Computed values

formula & space group & system & functional & remark & result \\
\hline
α-cristobalite SiO2(101) with 4.9 single silanols per nm² & - & reaction O-AlMe(OiPr)* + OH → O-Al(OH)(OiPr)* + Me (ligand's substitution by a radical; following O-H* + AlMe2(OiPr) → O-AlMe(OiPr)* + CH4; the grafted Al is bonded to one O and one OH of the surface), 1.63 nm² cell & HSE06-D3(BJ)//r2SCAN+rVV10 & not checked against measurements; a barrierless path may exist; the saddle may be that of another motion & transition-state energy (relative to the separated reactants) -1.25 eV; reverse barrier (from the adsorbed products) 0.99 eV \\
polar orthorhombic HfO$_2$ & No. 29 & strontium–fluorine complex (Sr$_{\mathrm{Hf}}$–F$_{\mathrm{O}}$), in its lowest form at each charge & HSE06 & not checked against measurements & change in formation energy at a hydrostatic volume change of -1.5% (charge -3, Fermi level at the valence band top) 341 meV; change in formation energy at a hydrostatic volume change of +1.5% (charge -3, Fermi level at the valence band top) -330 meV; change in formation energy at -2% biaxial strain in the (001) plane (charge -3, Fermi level at the valence band top) 330 meV; change in formation energy at +2% biaxial strain in the (001) plane (charge -3, Fermi level at the valence band top) -460 meV; change in formation energy at -1% strain under uniaxial stress along [100] (charge -3, Fermi level at the valence band top) 24 meV; change in formation energy at +1% strain under uniaxial stress along [100] (charge -3, Fermi level at the valence band top) -34 meV \\
the reaction HCHO* → HCO* + H* on Ir(111) precovered with 2.5 Me-amd per nm² & - & 1.61 nm² cell, Me-amd: N,N'-dimethylacetamidinate & optB88-vdW//rev-vdW-DF2 & the same calculation in rev-vdW-DF2 missed its lab check on clean surfaces' barriers & activation barrier from the adsorbed reactant 0.16 eV; reverse activation barrier from the separately adsorbed products 0.70 eV \\
a-InZnO (In:Zn = 5:1) & - & In atom (bonded to 6 O at 2.02 to 2.46 Å), defect-free, quenched sample 3 & LAK on r2SCAN geometries & such values missed their lab check, which had only other elements; a learned potential made the glass & quadrupole coupling C_Q of ¹¹⁵In 330 MHz \\
InSb (F-43m) with S on 6.25% of the Sb sites (9.0×10²⁰ cm⁻³) & - & periodic array of neutral dopants, at the undoped r2SCAN+rVV10 lattice, no spin-orbit coupling & LAK on r2SCAN geometries & not checked against measurements; the sampled k-points may miss some valleys & Fermi level above the conduction band edge (undoped host with as many electrons in jellium) 0.996 eV \\
SiO2 on 3C-SiC(001) & - & O atom (bonded to 2 Si at 1.61 Å with an angle of 139°; 5.4 Å into the amorphous SiO2 from the interface) in a stack & PBEsol ΔSCF on HSE06 geometries & atoms' shifts narrowly missed their lab check; one small model of the interface & core-level O 1s binding-energy shift (relative to the mean line inside the amorphous SiO2) -0.16 eV; initial-state part of the O 1s shift (relative to the mean line inside the amorphous SiO2) -0.15 eV; final-state (screening) part of the O 1s shift (relative to the mean line inside the amorphous SiO2) -0.01 eV \\
AlN & - & arsenic substituting for aluminum (As$_{\mathrm{Al}}$), charge -1, 1 unpaired electron, no free-carrier scattering, 1e20 defects/cm³, averaged over directions & HSE06 (partly with r2SCAN force constants) + T-matrix and Boltzmann transport & the same calculation in r2SCAN missed its lab check on dopants that give free carriers; the defect's scattering is probably a little low; leaves out scattering by the defect's spin or reorientation; from a small supercell, whose images affect the defect strongly & lattice thermal conductivity at 300 K (with only the defect's force-constant change) 128 W/(m K) \\
reaction 7/3 Al(CH3CH(CH2)CH3)3(g) + 1/3 [CuI]3(g) → CuAl2(s) + 1/3 AlI3(g) + 7 CH3C(CH2)CH3(g) + 7/2 H2(g) & - & - & CCSD(T) with measured sublimation enthalpies and rev-vdW-DF2's formation energy of the solid & - & reaction enthalpy at 298 K 3.45 eV \\